- (100)-oriented In₆GaBi₂ surface (space group C2/m, #12), 9.2 Å thin film: LDA (remark: doubtful: it includes the strain energy of another functional's geometry) surface formation energy 0.47 J/m^2
- Ta₅W (space group Cmmm, #65): r2SCAN density of states within about 0.2 eV of the Fermi energy 1.062 states/eV per atom
- Pt₅SnSb (space group P4/mmm, #123), antimony-site cadmium, 1 of 4 replaced: TPSS density of states within about 0.4 eV of the Fermi energy 0.291 states/eV per atom
- Ga2SiSe (space group I-42d), (110) surface, 8.0 Å film: PBEsol valence band maximum below the vacuum level 4.99 eV
- MgPd₂Cu (space group P4/mmm, #123), neutral copper on the palladium site, 32-site supercell: HSE06 density of states within about 0.4 eV of the Fermi energy 0.204 states/eV per atom
- Mg₃La₂Pd₂ (space group C2/m, #12): MACE-MPA-0 (machine-learned potential) formation enthalpy -0.57 eV per atom
- delafossite AgGaO₂ (space group R3̄m, #166), gallium-site lead, 1 of 13 replaced: LDA (remark: doubtful: it includes the strain energy of another functional's geometry) substitution energy E_sub 4.19 eV
- Mg4Sc5Al (space group P4/mmm), (110) surface, 5.0 Å film: HSE06 density of states within about 0.2 eV of the Fermi energy 0.884 states/eV per atom
- Heusler ScNi₂Ga, neutral scandium-site vacancy, pure-element reservoirs, 32-atom supercell: HSE06 (remark: doubtful: it includes the strain energy of another functional's geometry) defect formation energy 3.36 eV
- Y₂AlCo₂Ir (space group C2/m, #12): MACE-MPA-0 (machine-learned potential) polycrystalline shear wave velocity 2.241 km/s, Debye temperature ΘD from the average sound velocity 292.2 K
- KNa₂PO₃S (space group Cm, #8), sulfur-site chlorine, 1 of 4 replaced: WC (remark: doubtful) calculated maximum bandgap in the neighbourhood of the Fermi energy 1.732 eV
- PbSnS₂, (101̄0) thin film, approximately 8 Å thick, {211} in cubic notation: HSE06 calculated band gap 0.78 eV
- Y2Rh2Au (space group P4/mbm), (100) surface, 10.7 Å film: r2SCAN calculated band gap 0.00 eV
- K2Cu3Se4O12 (space group P-1), Cl substituting for O (site 5 of 6), 1 in 24: HISS calculated HOMO-LUMO gap 1.121 eV, net μ_spin per cell 5 μ_B, max. atomic spin moment ms 0.822 μ_B
- (110)-oriented AlNbO₄ surface (space group C2/c, #15), 8.6 Å thin film: LAK (remark: doubtful: it includes the strain energy of another functional's geometry) surface formation energy 1.56 J/m^2
- Rh₄Pt₅ (space group I4/mmm, #139): PBEsol calculated band gap 0.00 eV
- Ag₆SiGeTe₈ (space group Pm, #6): PET-OMAD-S (machine-learned potential) average volume per atom 29.8 Å³/atom
- SrRhAl₄Si₂ (space group P4/mmm, #123), aluminum-site thallium, 1 of 16 replaced: mBEEF density of states within about 0.4 eV of the Fermi energy 0.226 states/eV per atom
- RuPd7 (space group Fm-3m), Mn substituting for Ru, 1 in 4: PBEsol a 7.725 angstrom, avg. dopant–NN distance (12 neighbors) 2.741 angstrom, change in average atomic volume 0.236 %
- HfSb (space group P213), Ti substituting for Hf, 1 in 16: r2SCAN density of states within about 0.4 eV of the Fermi energy 0.402 states/eV per atom
- HfSi2O6 (space group C2/c), neutral O vacancy (site 1 of 3), 36-atom cell: DSH+SOC calculated maximum bandgap in the neighbourhood of the Fermi energy 6.359 eV, calculated HOMO-LUMO gap 6.359 eV
- A15 Cr₃Si, chromium-site germanium, 1 of 24 replaced: vdW-DF-cx density of states within about 0.4 eV of the Fermi energy 0.739 states/eV per atom
- SrAuBi2, (100) film, about 7 Å thick (on the ordered crystal's own axes), with Eu for the outermost Sr: HSE06 work function 3.81 eV
- SrMn2C2 (space group I4/mmm): r2SCAN total magnetic moment per atom 0.83 Bohr magnetons per atom
- MgPb₂SnTe₄ (space group P2/m, #10): r2SCAN a 7.758 angstrom, b 4.487 angstrom, lattice constant c 7.817 angstrom
- RuB, (10-10) film, about 12 Å thick: HSE06 density of states within about 0.2 eV of the Fermi energy 0.280 states/eV per atom
- Ruddlesden-Popper Ba₂ZrO₄, zirconium-site vanadium, 1 of 5 replaced: HSE06 (remark: doubtful) calculated maximum bandgap in the neighbourhood of the Fermi energy 3.235 eV
- (110)-oriented La₈AuZn₂ surface (space group C2/m, #12), 10.0 Å thin film: r2SCAN+D3(BJ) work function 2.81 eV
- LaFeCoB₂ (space group I4̄m2, #119): r2SCAN formation enthalpy -0.34 eV per atom
- Sc5Co (space group C2/m): HSE06 calculated band gap 0.00 eV
- In₁₀Sn₄Bi (space group I4/m, #87), indium-site silver (8-fold site), 1 of 20 replaced: PBEsol substitution energy E_sub 0.23 eV
- orthorhombic SrMoO₃: r2SCAN average volume per atom 12.6 Å³/atom